Calculated properties

GGA-PBEsol gives FeNiB2 in Pmn21 a cell volume per atom of 7.7 Å3/atom.